First-principles data

## tetragonal PdGeSi in #129
MACE-MPA-0 (machine-learned potential) results
formation energy per atom: -0.14 eV/atom

## tetragonal Ta8Ru3Cd in #123
DFT-PBEsol results
mean density of states in a window of roughly ±0.4 eV centred on EF: 0.826 states/eV per atom
modulus of rigidity (Hill average): 40.33 GPa
VRH-averaged elastic modulus E: 114.0 GPa
c11: 262.4 GPa
c12: 254.7 GPa
c13: 182.0 GPa

## Sr4As2ClBr in P-1, at 1.5 GPa
DFT (r2SCAN) results
hole effective mass (harmonic mean over directions): 0.360 m_e

## NiAs-type zirconium monotelluride
LDA+SOC results
theoretical band gap Eg: 0.00 eV

## orthorhombic SnSi5 in #21
DFT-PBEsol results
remark: doubtful: the gap is so narrow that the bands may be inverted
hole effective mass (harmonic mean over directions): 0.189 m_e

## tetragonal CuIn3As2S2 in #115
BEEF-vdW results
formation energy per atom: -0.35 eV/atom

## hexagonal Fe6AlGe2 in #189
DFT-PBEsol results
crystal density: 7.928 g/cm³
mean NN distance: 2.429 Å
lattice constant a: 6.794 Å
cell parameter along the c axis: 2.658 Å
average Al-site bond length (9 nearest neighbors): 2.456 Å

## monoclinic V2MnSn5Si in #5, ε_biax = +3.6% in the (001) plane
DFT (r2SCAN) results
mean density of states in a window of roughly ±0.2 eV centred on EF: 0.616 states/eV per atom
degree of spin polarisation around EF: 10.96 %
maximum site-projected spin moment: 3.655 Bohr magnetons
energy difference ΔE with respect to the unstrained lattice: 3.998 meV atom⁻¹
half-trace of the in-plane stress tensor (compression negative): 0.980 GPa

## monoclinic C6H6N2OS2 in #4
SevenNet-0+D3(BJ) (machine-learned potential) results
remark: doubtful: it relaxed to a cell whose proportions differ from the given one's by over 8%; without LO-TO splitting
maximum zone-center phonon frequency (no LO-TO splitting): 3341 cm-1

## monoclinic CdMnS2 in #8, ε_biax = +1% in the (100) plane
DFT-PBEsol results
longest Cd–X distance (X = first-shell neighbor): 2.535 Å
strain perpendicular to the (100) plane: -0.993 %

## rhombohedral La2SnBr2 in #166, in the unit cell of La2SnI2
optPBE-vdW results
theoretical band gap Eg: 0.47 eV

## W2TaSe6 in Cm, on the lattice of W2VSe6
rev-vdW-DF2 results
mean density of states in a window of roughly ±0.2 eV centred on EF: 0.410 states/eV per atom